First-principles data

Compound; Space group; System; Theory; Remark; Result
ordered BaZn₂Si₁.₅Ge₀.₅; Amm2; -; PBEsol; -; calculated band gap 0.0 eV
Mg-Ta-Pt-Au compound MgTaPtAu; P4mm; 1 + 1 superlattice; WC; doubtful: it includes the strain energy of another functional's geometry; E_form -0.5 eV/atom
CsS₂Sb; R3m; -; PBEsol; -; E_form -0.7 eV/atom
ordered Sn₀.₅Ge₀.₅S₀.₂₅Se₀.₇₅; Pm; 4 + 4 superlattice; r2SCAN+rVV10; -; "ρ_calc 5.428 g/cm³; mean NN distance 2.589 Å; unit-cell parameter a 4.545 Å; unit-cell parameter b 3.920 Å; c 22.37 Å; conventional unit cell angle β 90.19 degrees"
ordered GaP₀.₅Sb₀.₂₅As₀.₂₅; Cm; 1 + 1 superlattice; GFN1-xTB (tight binding); -; "polycrystalline shear modulus in the Voigt-Reuss-Hill approximation 31.38 GPa; Young's modulus E in the Hill approximation 80.61 GPa; maximum zone-centre phonon frequency ω_max of the modelled cell 306.2 cm-1; isotropic Poisson ratio (VRH) 0.284; Vickers hardness predicted by an empirical model 4.738 GPa; polycrystalline longitudinal sound velocity 4.763 km/s"
Y-Lu compound YLu; P3̄m1; 2 + 2 superlattice; PBEsol; -; E_form 0.0 eV/atom
ordered TaAs₀.₅P₀.₅; Imm2; 1 + 1 superlattice; PBEsol; -; density of electronic states g(E) within roughly 0.4 eV on either side of the Fermi level 0.197 states/eV per atom
Ti-Fe-Ir-Al compound TiFeIrAl; F4̄3m; -; r2SCAN; -; mean atomic volume 13 A^3/atom